r2SCAN meta-GGA predicts that substitutional Ag on the Pt site (site 3 of 5) in tetragonal Mg₃Pt₁₂Bi (P4/mmm) (1 in 24) has an electronic density of states near the Fermi level (within about 0.4 eV) of 0.601 states/eV per atom. DFT (PBEsol) predicts that monoclinic PdPtNi₃ (Pm) has an electronic density of states near the Fermi level (within about 0.4 eV) of 1.483 states/eV per atom, a spin polarisation of the electronic states near the Fermi level of -55.28 %, a maximum atom-resolved spin moment of 0.790 Bohr magnetons and a mixing energy relative to Pt₂Ni₃ and Pd₂Ni₃ in the Pm structure of 3.248 meV atom⁻¹. HISS gives neutral O in an interstitial position in orthorhombic Mg₂YAg (Cmcm) (32-atom cell) an electronic density of states near the Fermi level (within about 0.4 eV) of 0.456 states/eV per atom. DFT (PBEsol) predicts that substitutional Zr on the Nb site (site 2 of 2) in tetragonal TaNb₅Ir₂ (P4̄m2) (1 in 20) has an electronic density of states near the Fermi level (within about 0.4 eV) of 0.717 states/eV per atom. r2SCAN meta-GGA predicts that substitutional Ir on the Pt site in orthorhombic Y₅Pt₂Ag (Fmmm) (1 in 8) has an electronic density of states near the Fermi level (within about 0.4 eV) of 0.943 states/eV per atom. HSE06 hybrid DFT predicts that neutral C in an interstitial position in tetragonal Y₄SnBi₂ (I4̄2d) (28-atom cell) has an electronic density of states near the Fermi level (within about 0.4 eV) of 0.641 states/eV per atom. DFT (PBEsol) predicts that orthorhombic La₈Sb₂SeS₅ (Fmmm) has an electronic density of states near the Fermi level (within about 0.4 eV) of 0.521 states/eV per atom and a mixing energy relative to La₄SbSe₃ and La₄SbS₃ in the Pmmm structure of 10.19 meV atom⁻¹. DFT (PBEsol) predicts that substitutional Ag on the Co site in tetragonal Co₂B (I4/mcm) (1 in 16) has an electronic density of states near the Fermi level (within about 0.4 eV) of 1.002 states/eV per atom, a spin polarisation of the electronic states near the Fermi level of -44.68 %, a net μ_spin per cell of 13.09 Bohr magnetons and a maximum atom-resolved spin moment of 1.258 Bohr magnetons. DFT (PBEsol) predicts that a neutral Ti-on-Mo antisite (next to 8 Mo) in tetragonal Ti₂VMo₅ (I4/mmm) (32-atom cell) has an electronic density of states near the Fermi level (within about 0.4 eV) of 1.097 states/eV per atom. OFR2 predicts that tetragonal MgRh₃In₂ (P4/mmm) has an electronic density of states near the Fermi level (within about 0.4 eV) of 0.294 states/eV per atom. DFT-LDA predicts that tetragonal Ru₄Cu₃Al₇ (P4/mmm) has an electronic density of states near the Fermi level (within about 0.4 eV) of 0.359 states/eV per atom. MS-PBEl predicts that cubic HfMn₄Ga (F4̄3m) (remark: doubtful: the result may owe much to the strain of another method's geometry) has an electronic density of states near the Fermi level (within about 0.4 eV) of 1.186 states/eV per atom, a spin polarisation of the electronic states near the Fermi level of 26.97 % and a maximum atom-resolved spin moment of 0.987 Bohr magnetons. rev-vdW-DF2 gives tetragonal TiV (P4/nmm) an electronic density of states near the Fermi level (within about 0.4 eV) of 1.580 states/eV per atom. MS-PBEl predicts that substitutional Sn on the Si site in trigonal La₃PdAl₃Si₂ (P31m) (1 in 12) has an electronic density of states near the Fermi level (within about 0.4 eV) of 0.457 states/eV per atom. rMS-RPBEl gives substitutional Cd on the Al site (site 1 of 4) in trigonal Ti₅Mo₃Al₄N₄ (P3m1) (25% Cd) an electronic density of states near the Fermi level (within about 0.4 eV) of 0.577 states/eV per atom. HSE06 hybrid DFT predicts that monoclinic CrCo₂ (P2₁/m) (remark: doubtful: a missing or small moment may come from starting with too little spin, or none) has an electronic density of states near the Fermi level (within about 0.4 eV) of 0.677 states/eV per atom. HSE06 hybrid DFT gives a neutral Al vacancy (next to 6 Ni) in HfNiAuAl (P-3m1) (32-atom cell) an electronic density of states near the Fermi level (within about 0.4 eV) of 0.349 states/eV per atom. OFR2 gives a neutral Hf vacancy (site 2 of 3) in YHf5N6 (C2/m) (36-atom cell) an electronic density of states near the Fermi level (within about 0.4 eV) of 0.229 states/eV per atom. HSE06 hybrid DFT gives a neutral missing Y atom (next to 2 Ni and 5 Pt) in monoclinic Y₃Pt₂Ni (P2₁/m) (24-atom cell) an electronic density of states near the Fermi level (within about 0.4 eV) of 0.496 states/eV per atom. HSE06 hybrid DFT predicts that monoclinic HfNb₁₇C₁₅ (Cm) has an electronic density of states near the Fermi level (within about 0.4 eV) of 0.275 states/eV per atom. DFT (PBEsol) gives a neutral missing Sb atom (site 2 of 4) in orthorhombic Sb₄SeTe₅ (Imm2) (30-atom cell) an electronic density of states near the Fermi level (within about 0.4 eV) of 0.539 states/eV per atom. r2SCAN meta-GGA predicts that In substituting for Zn in Co3ZnC (R-3m) (1 in 7) (remark: doubtful: the cells may be in different spin or electronic states, so their differences needn't come from the stated change) has an electronic density of states near the Fermi level (within about 0.4 eV) of 0.695 states/eV per atom, a spin polarisation of the electronic states near the Fermi level of -46.97 %, a net μ_spin per cell of 25.13 Bohr magnetons and a maximum atom-resolved spin moment of 1.437 Bohr magnetons. DFT (PBEsol) gives a neutral missing Fe atom (site 2 of 3) in orthorhombic Mn₃Fe₃Ga₂ (Pmmm) (32-atom cell) an electronic density of states near the Fermi level (within about 0.4 eV) of 0.948 states/eV per atom, a spin polarisation of the electronic states near the Fermi level of 10.99 %, a net μ_spin per cell of 45.31 Bohr magnetons and a maximum atom-resolved spin moment of 2.180 Bohr magnetons. mBEEF predicts that substitutional Al on the Ge site in rhombohedral BaSrPtGe (R3m) (1 in 7) has an electronic density of states near the Fermi level (within about 0.4 eV) of 0.726 states/eV per atom.